Calculated properties

When monoclinic MnVO<sub>2</sub>S<sub>2</sub> [Pm, No. 6] (12 GPa) is calculated with GGA-PBEsol, the V/N is 11.6 Å³ per atom.
When Sr2ZrTiO6 [P4/mcc] is calculated with optB88-vdW, the V/N is 13.2 Å³ per atom.